A Zn atom (bonded to 4 O at 1.92 to 2.19 Å) in amorphous InGaZnO4 of low density (5.53 g/cm³) (defect-free, quenched sample 8) was studied in DFT-r2SCAN (remark: such values missed their lab check; a learned potential made the glass), where its C_Q(⁶⁷Zn) equals 45.2 MHz and its quadrupolar asymmetry equals 0.46.

A Zn atom (bonded to 4 O; 3.27 Å from the defect) at an O vacancy (charge +2; the missing O was bonded to 4 Zn; nearest metals Zn at 1.9 Å, Zn at 2.3 Å, Zn at 2.3 Å, Zn at 2.6 Å and Zn at 3.1 Å) in amorphous indium zinc oxide with an atomic In:Zn ratio of 1:5 was studied in DFT-r2SCAN (remark: such values missed their lab check; a learned potential made the glass), where its C_Q(⁶⁷Zn) equals -15.8 MHz and its quadrupolar asymmetry equals 0.53.